## La₃Tl₂ in Immm, #71
PET-OMAD-S (machine-learned potential) results
highest phonon frequency at q = 0 for the cell used in the calculation: 120.8 cm^-1

## Na2Ag2Br3I in P4/mmm
DFT-LDA results
highest phonon frequency at q = 0 for the cell used in the calculation: 227.4 cm^-1

## TiAg in P4/mmm, #123
PET-OMAD-S (machine-learned potential) results
highest phonon frequency at q = 0 for the cell used in the calculation: 251.5 cm^-1

## Cs3Rb3H3BrCl2 in Cm
r2SCAN+D3(BJ)-ATM results
highest phonon frequency at q = 0 for the cell used in the calculation: 581.9 cm^-1
CsRbHCl–CsRbHBr mixing energy (R3m endmembers as reference): 1.392 meV per atom

## AuGaSe2 in I-42d
optB88-vdW results
highest phonon frequency at q = 0 for the cell used in the calculation: 217.2 cm^-1

## ordered NaMg₀.₅Zn₀.₅Sb₀.₇₅As₀.₂₅ in Fmm2, #42
HSE results
highest phonon frequency at q = 0 for the cell used in the calculation: 286.6 cm^-1

## Ti3RuAl2 in P4/mmm
SevenNet-0 (machine-learned potential) results
highest phonon frequency at q = 0 for the cell used in the calculation: 261.0 cm^-1

## Sr2WO5 in C2/c, -1.2% biaxial strain in the (001) plane
PET-OMAD-S (machine-learned potential) results
highest phonon frequency at q = 0 for the cell used in the calculation: 848.8 cm^-1
energy relative to the unstrained structure: 2.081 meV per atom
avg. in-plane stress (+ = tension): -1.963 GPa

## Ba2TiSnO6 in Fm-3m
r²SCAN results
highest phonon frequency at q = 0 for the cell used in the calculation: 755.0 cm^-1

## Si3Ge5 in P-43m
GGA-PBEsol results
highest phonon frequency at q = 0 for the cell used in the calculation: 399.0 cm^-1
alloy formation energy referenced to the Fd3̄m phases of germanium and silicon: 14.02 meV per atom

## Ba3WO6 in R-3
HSE results
highest phonon frequency at q = 0 for the cell used in the calculation: 785.9 cm^-1

## NaAlPoTe in Ima2, #46
GGA-PBEsol results
highest phonon frequency at q = 0 for the cell used in the calculation: 318.0 cm^-1
NaAlPo₂–NaAlTe₂ mixing energy (I4/mcm endmembers as reference): 3.247 meV per atom

## CuAgHgSnS₄ in I4̄, #82
r²SCAN results
highest phonon frequency at q = 0 for the cell used in the calculation: 334.0 cm^-1
Cu₂HgSnS₄–Ag₂HgSnS₄ mixing energy (I4̄2m endmembers as reference): -2.272 meV per atom

## ordered CsK₀.₅Rb₀.₅Se₀.₂₅S₀.₇₅ in Fmm2, #42
HSE results
highest phonon frequency at q = 0 for the cell used in the calculation: 165.2 cm^-1
Cs₂KRbS₂–Cs₂KRbSe₂ mixing energy (P4̄m2 endmembers as reference): 1.757 meV per atom

## Lu₂BiSbO₈ in C2, #5
revPBE0+SOC results
highest phonon frequency at q = 0 for the cell used in the calculation: 719.8 cm^-1

## Rb₂CrF₅ in P4/mmm, #123, under biaxial strain of +4.5% in the (001) plane, other dimensions fixed
r²SCAN results
highest phonon frequency at q = 0 for the cell used in the calculation: 607.8 cm^-1
maximum local spin moment: 2.534 μB
energy relative to the unstrained structure: 10.68 meV per atom
avg. in-plane stress (+ = tension): 1.848 GPa

## ordered Sr₀.₅Ca₁.₅HgGe in P4̄m2, #115
r²SCAN results
highest phonon frequency at q = 0 for the cell used in the calculation: 198.3 cm^-1
Sr₂HgGe–Ca₂HgGe mixing energy (Fm3̄m endmembers as reference): 7.228 meV per atom

## Na2LiAg2AuC6 in C2
r²SCAN results
highest phonon frequency at q = 0 for the cell used in the calculation: 2016 cm^-1
Na₂LiAg₃C₆–Na₂LiAu₃C₆ mixing energy (R32 endmembers as reference): -1.809 meV per atom

## LaTaO₄ (lanthanum orthotantalate) in C2/c, #15
SevenNet-l3i5 (machine-learned potential) results
highest phonon frequency at q = 0 for the cell used in the calculation: 771.2 cm^-1

## MnZn₂CoSe₄ in P4̄2m, #111
r²SCAN results
remark: doubtful: the cells may be in different spin or electronic states, so their differences needn't come from the stated change
highest phonon frequency at q = 0 for the cell used in the calculation: 254.9 cm^-1
maximum local spin moment: 4.290 μB
MnCo₃Se₄–MnZn₃Se₄ mixing energy (P4̄3m endmembers as reference): 39.13 meV per atom

## Ba2HgS2Br2 in C2/m
r²SCAN results
highest phonon frequency at q = 0 for the cell used in the calculation: 367.5 cm^-1

## Mg₂ZrIn₅ in C222, #21
MACE-MPA-0 (machine-learned potential) results
highest phonon frequency at q = 0 for the cell used in the calculation: 188.5 cm^-1

## HgBe₃S₂Te₂ in Cm, #8
PET-OMat-S (machine-learned potential) results
highest phonon frequency at q = 0 for the cell used in the calculation: 649.7 cm^-1

## Cd2MnI2Cl4 in C2/m
DFT-LDA results
highest phonon frequency at q = 0 for the cell used in the calculation: 233.8 cm^-1
maximum local spin moment: 4.710 μB

## In3As2N in Cmc21
BEEF-vdW results
highest phonon frequency at q = 0 for the cell used in the calculation: 448.9 cm^-1
InN–InAs mixing energy (P63mc endmembers as reference): 63.63 meV per atom

## BeCd₃S₄ in P4̄3m, #215
GGA-PBEsol results
highest phonon frequency at q = 0 for the cell used in the calculation: 475.1 cm^-1
CdS–BeS mixing energy (F4̄3m endmembers as reference): 44.21 meV per atom

## MoNi₄ in I4/m, #87
SevenNet-l3i5 (machine-learned potential) results
highest phonon frequency at q = 0 for the cell used in the calculation: 250.5 cm^-1

## ordered Sn₀.₁₂₅Si₀.₃₇₅Ge₀.₅ in Pm, #6
GGA-PBEsol results
highest phonon frequency at q = 0 for the cell used in the calculation: 452.7 cm^-1
SnGe–SiGe mixing energy (Pmna endmembers as reference): 30.57 meV per atom

## AlInGaBAs₄ in Pm, #6
r²SCAN results
highest phonon frequency at q = 0 for the cell used in the calculation: 565.6 cm^-1
In₂GaBAs₄–Al₂GaBAs₄ mixing energy (Pmm2 endmembers as reference): 4.098 meV per atom

## MnCr2Se4 in P-1, -3% biaxial strain in the (001) plane, other dimensions held
PET-OMat-S (machine-learned potential) results
remark: doubtful
highest phonon frequency at q = 0 for the cell used in the calculation: 269.8 cm^-1
energy relative to the unstrained structure: 14.55 meV per atom
avg. in-plane stress (+ = tension): -3.821 GPa

## BaPbHf2O6 in Cm
r²SCAN results
highest phonon frequency at q = 0 for the cell used in the calculation: 633.7 cm^-1

## SnGeSe2 in Cm
r2SCAN+rVV10 results
highest phonon frequency at q = 0 for the cell used in the calculation: 240.2 cm^-1
GeSe–SnSe mixing energy (I4/m endmembers as reference): 7.789 meV per atom